Simulation summary

Within Boltzmann equation in PET-MAD, on a structure that the potential relaxed and DFT didn't, CdIn2SnP4 (Pmm2) (temperature: 300) is found to have a lattice thermal conductivity in its best direction at 300 K by the Boltzmann equation in a learned potential of 21.00 W/(m K), a lattice thermal conductivity in its worst direction at 300 K by the Boltzmann equation in a learned potential of 17.47 W/(m K), a ratio of the best direction's lattice thermal conductivity to the worst's at 300 K by the Boltzmann equation in a learned potential of 1.20, a mean lattice thermal conductivity with one isotope of each element at 300 K by the Boltzmann equation in a learned potential of 19.36 W/(m K), a mean width of the phonons, as a share of their frequency, at 300 K by the Boltzmann equation in a learned potential of 0.53 % and a share of the lattice thermal conductivity that is tunnelling between modes at 300 K by the Boltzmann equation in a learned potential of 0.29 %. ZnTiTeO6 (P42nm) (temperature: 300) was studied in Boltzmann equation in PET-MAD, on a structure that the potential relaxed and DFT didn't, where its lattice thermal conductivity in its best direction at 300 K by the Boltzmann equation in a learned potential equals 7.95 W/(m K), its lattice thermal conductivity in its worst direction at 300 K by the Boltzmann equation in a learned potential equals 7.83 W/(m K), its ratio of the best direction's lattice thermal conductivity to the worst's at 300 K by the Boltzmann equation in a learned potential equals 1.02, its mean lattice thermal conductivity with one isotope of each element at 300 K by the Boltzmann equation in a learned potential equals 8.00 W/(m K), its share of the lattice thermal conductivity that is tunnelling between modes at 300 K by the Boltzmann equation in a learned potential equals 6.58 % and its share of the heat-carrying phonons' scattering that is by four-phonon collisions at 300 K by the Boltzmann equation in a learned potential equals 5.8 %.